Calculated properties

formula & symmetry & case & method & mean bond length d_P–Si from the defect P to its 3 nearest Si atoms (64-atom host supercell, 1×1×1 k-mesh) [Å] \\
\hline
zinc-blende SiGe & F-43m & Ga on Si's site next to P on Ge's site, an ordered alloy, charge 0, C3v symmetry & PBEsol at r2SCAN's lattice & 2.335 \\